{"compound": "Ge3Te4", "system": "slab model of the (001) surface, thickness ≈ 12 Å, S substituted for the outermost Te", "method": "GGA-PBEsol", "E_vac − EF [eV]": 5.20}
{"compound": "GaMg8", "space_group": "I4/mmm", "method": "r2SCAN meta-GGA", "DOS near EF (about ±0.2 eV) [states/eV per atom]": 0.353}
{"compound": "BiYO4", "space_group": "P2/c", "system": "(001)-oriented surface, 5.4 Å thick film", "method": "HISS", "computed direct gap Eg,dir [eV]": 3.865}
{"compound": "Zr2Ti2CrN5", "space_group": "I4/mmm", "method": "GGA-PBEsol", "polycrystalline transverse sound velocity [km/s]": 5.103, "elastic-constant Debye temperature TD [K]": 772.9}
{"compound": "Pd7MgAs2Te2", "space_group": "I4/mmm", "system": "substitutional P on the As site (PAs), 1 of 4 replaced", "method": "r2SCAN meta-GGA", "length of lattice vector a [angstrom]": 3.941, "c lattice constant [angstrom]": 29.10, "avg. dopant–NN distance (5 neighbors) [angstrom]": 2.326, "relative variation of the volume per atom [%]": -0.999}
{"compound": "Zr4C2SbAs", "space_group": "P-6m2", "system": "neutral Zr-on-As antisite defect (ZrAs), supercell size: 32 atoms, reference: pure elements", "method": "MS0", "remark": "doubtful: it includes the strain energy of another functional's geometry", "ΔEf [eV]": 4.24}
{"compound": "Al2CuAu7", "space_group": "I4/mmm", "method": "r2SCAN meta-GGA", "DOS near EF (about ±0.4 eV) [states/eV per atom]": 0.297}
{"compound": "CdTlSbBr6", "space_group": "P312", "system": "(11-20)-oriented surface, 14.3 Å thick film", "method": "HISS", "computed direct gap Eg,dir [eV]": 4.040}
{"compound": "AsSe2", "space_group": "C2/m", "method": "DFT-LDA", "computed energy gap [eV]": 0.47}
{"compound": "Ni6Pd2CoFe3", "space_group": "Pm", "system": "substitutional Mn on the Fe site (MnFe) (next to 9 Ni and 3 Pd), 1 of 6 replaced", "method": "r2SCAN meta-GGA", "DOS near EF (about ±0.4 eV) [states/eV per atom]": 0.547, "spin polarisation in the vicinity of the Fermi level [%]": -46.90, "total spin magnetic moment of the cell [μ_B]": 32.85, "maximum site-projected spin moment [μ_B]": 3.775}
{"compound": "AlInS2", "space_group": "C2", "system": "(100)-oriented surface, 20.0 Å thick film", "method": "HSE06 hybrid DFT", "remark": "doubtful: it includes the strain energy of another functional's geometry", "specific surface energy [J/m²]": -0.06}
{"compound": "Cr2Ti3N5", "space_group": "Immm", "method": "GGA-PBEsol", "heat of formation [eV atom⁻¹]": -1.41}